Within r²SCAN, Ga3AlPAs3 in Amm2 is found to have a ΔE_f of -0.5 eV atom⁻¹.

NaZnAsO₄ (sodium zinc arsenate) in I4̄, #82 was studied in HSE06, where its ΔE_f equals -1.6 eV atom⁻¹.

Within r²SCAN, VRh in P4/mmm, #123 is found to have a ΔE_f of -0.4 eV atom⁻¹.

Within r²SCAN, Ca₃HgZn₂Te₆ in P3m1, #156 is found to have a ΔE_f of -1.0 eV atom⁻¹.